{"compound": "La2CoRuSi2", "space_group": "P-4m2, tetragonal", "method": "r2SCAN", "electrons per atom (filled shells, Ru 4d)": 7.4, "band centre from the Fermi level (filled shells, Ru 4d) [eV]": -2.82, "electrons per atom (filled shells, Si 3p)": 2.8, "band centre from the Fermi level (filled shells, Si 3p) [eV]": -3.05}
{"compound": "Y2ZnSi2", "space_group": "C2/m, monoclinic", "method": "r2SCAN", "mean interband ε2 from 800 to 2500 nm": 23}
{"compound": "Ga5Al", "space_group": "Cmmm, orthorhombic", "method": "r2SCAN", "interband ε2 (0.5 eV)": 169, "interband ε2 (0.75 eV)": 79, "interband ε2 (1 eV)": 63, "interband ε2 (1.25 eV)": 53, "interband ε2 (1.5 eV)": 38, "interband ε2 (2 eV)": 15}
{"compound": "Na2Se2 (sodium diselenide)", "space_group": "P-62m, hexagonal", "method": "r2SCAN+rVV10", "electron mass (in the ab plane) [m_e]": 4.1, "electron mass (along c) [m_e]": 0.092}
{"compound": "MgAu2F12", "space_group": "P-4m2, tetragonal", "method": "r2SCAN+rVV10 shifted to the HSE06 gap", "refractive index at long wavelengths": 1.77, "electronic permittivity": 3.12, "refractive index at 589 nm": 1.83, "birefringence at long wavelengths": 0.044, "birefringence at 589 nm": 0.066, "Abbe number": 16}
{"compound": "Ca3Au8Sb", "space_group": "R3m, rhombohedral", "method": "r2SCAN", "calculated band gap [eV]": 0.00}
{"compound": "FrHS2O7", "space_group": "P-1, triclinic", "method": "r2SCAN", "energy above hull [meV/atom]": 0.0, "density [g/cm³]": 3.60, "formation energy with spin-orbit coupling [eV/atom]": -1.505}
{"compound": "ZrIrPtZn", "space_group": "I-4m2, tetragonal", "method": "r2SCAN", "unscreened plasma energy of free electrons [eV]": 5.51, "least unscreened plasma energy over polarisations [eV]": 3.45, "lowest plasmon [eV]": 14.81, "sunlight absorbed by an opaque piece [%]": 43, "daylight through a 10 nm film [%]": 17, "width of hyperbolic range [eV]": 0.52}
{"compound": "Mo3Cr3Si2", "space_group": "R32, rhombohedral", "method": "r2SCAN", "states at the Fermi level per eV per atom of its element (Mo 4d)": 0.44, "states at the Fermi level per eV per atom of its element (Cr 3d)": 0.83, "states at the Fermi level per eV per atom of its element (Si 3p)": 0.10}
{"compound": "EuGaTeO6", "space_group": "P-31c", "method": "HSE06", "calculated least direct gap [eV]": 3.29}
{"compound": "BaCu2F8", "space_group": "P-1, triclinic", "method": "r2SCAN shifted to the HSE06 gap", "refractive index at long wavelengths": 1.67, "electronic permittivity": 2.79, "refractive index at 589 nm": 1.73, "birefringence at long wavelengths": 0.079, "birefringence at 589 nm": 0.082, "Abbe number": 15}
{"compound": "Ba2Pr2Co4O11", "space_group": "P2/m, monoclinic", "method": "r2SCAN+U", "remark": "metallic, and in good metals electrons carry most of the heat", "bulk over shear modulus": 1.88, "longitudinal sound speed [km/s]": 6.03, "transverse sound speed [km/s]": 3.37, "mean sound speed [km/s]": 3.75, "Debye temperature [K]": 479, "minimum lattice thermal conductivity [W/(m K)]": 1.3}